Task: estimate the DFT (LDA) result for Co4NiIn5 in P4/mmm (remark: doubtful: it includes the strain energy of another functional's geometry).
Answer: formation energy 0.08 eV per atom

Q: What does PET-OMat-S (machine-learned potential) give for the cobalt nickel platinum silicide CoNiPtSi3 in Pm, monoclinic?
A: The formation energy is -0.49 eV per atom.

Q: What does DFT-r2SCAN give for Co$_{10}$CuNi in Cm?
A: The formation energy is 0.03 eV per atom.

Task: estimate the DFT-PBEsol result for V4W5 in I4/mmm.
Answer: formation energy -0.08 eV per atom

Task: estimate the PBEsol+D3(BJ) result for Mg$_2$Cd$_8$S$_6$TeSe$_3$ in Pm (remark: doubtful: it includes the strain energy of another functional's geometry).
Answer: formation energy -0.66 eV per atom

Q: What does DFT-PBEsol give for KLiS in P6$_3$/mmc?
A: The formation energy is -1.20 eV per atom.

Task: estimate the DFT-HSE06 result for AlGaBi$_2$S$_4$ in C2/m (remark: doubtful: it includes the strain energy of another functional's geometry).
Answer: formation energy -0.63 eV per atom

Q: What does MACE-MPA-0 (machine-learned potential) give for La4NiPt3Sn2 in Cm?
A: The formation energy is -0.96 eV per atom.